Calculated properties

At the rev-vdW-DF2 level, a 5-atom Ru cluster on bare rutile TiO2(110) (unreacted with the surface) (remark: the same calculation in r2SCAN+rVV10 missed its lab check; depends on the slab's thickness) shows an energy of the heaped or upright form less the flat-lying form of -1.55 eV.

At the r2SCAN+rVV10 level, HfCl4 adsorbed on the fluorinated α-Al2O3(0001) surface with a bridging F density of 15.3 nm⁻² (coverage 0.73 per nm², intact) (remark: not checked against measurements) shows an adsorption energy (negative if bound) of -0.36 eV.

According to HSE06, the H–F complex (H_i–F_O) in m-hafnia (charge +1, spin 1/2, on the O site with 3 Hf at a mean 2.08 Å, about C1 symmetry, nucleus: Hf with 7 O at 2.06 to 2.25 Å, 3.2 Å from the atom with the most spin) (remark: hardly checked against measurements for such a metal; this charge is never the stable one; the orbital term is left out, and may be large; the isotropic part lacks core polarization) has an isotropic ¹⁷⁷Hf hyperfine coupling a of -18.6 MHz and an axial ¹⁷⁷Hf hyperfine coupling b (A∥ = a + 2b) of 5.63 MHz.

According to rev-vdW-DF2, Mo(110) with one Mo atom 4.4 Å below the surface replaced by Ta (remark: this method missed its lab check on pure metals) has a substitution energy (Ta taken from solid Ta, Mo returned to solid Mo) of -0.53 eV.

At the HSE06 (partly with r2SCAN force constants) + T-matrix and Boltzmann transport level, Ni on the Zn site in wurtzite zinc oxide (charge +1, 3 unpaired electrons, no free-carrier scattering, 1e20 defects/cm³, averaged over directions) (remark: the same calculation in r2SCAN missed its lab check on dopants that give free carriers; leaves out scattering by the defect's spin or reorientation) shows a lattice thermal conductivity at 300 K (with only the defect's mass change) of 54.0 W/(m K).

At the r2SCAN+rVV10//rev-vdW-DF2 level, the reaction IrCp(CO)2(g) + 25/2 O3(g) → Ir(s) + 5 CO2(g) + 2 CO(g) + 25/2 O2(g) + 5/2 H2O(g) (remark: this method missed its lab check, putting depositions too far uphill) shows an electronic reaction energy of -47.47 eV, a reaction free energy with each gas at 1 bar (200 °C) of -53.13 eV, a reaction free energy with each gas at 1 bar (300 °C) of -54.34 eV and a reaction free energy with each gas at 1 bar (400 °C) of -55.52 eV.

At the r²SCAN level, interstitially incorporated Cu in amorphous Ti37Al27C36 (relaxed from the largest voids, mean over sites) (remark: a learned potential made the glass) shows a magnetic moment of Cu (at the easiest hop's saddle) of 0.0 μB and a distance from Cu to its nearest atom (at the easiest hop's saddle) of 2.21 Å.

According to PBEsol, a single Cu adatom on one layer of pseudomorphic Co on Cu(100) (remark: the same calculation in r2SCAN+rVV10 missed its lab check on metal adatoms; the added element's arrangement is assumed) has an adsorption energy from the free atom (negative if bound) of -3.852 eV.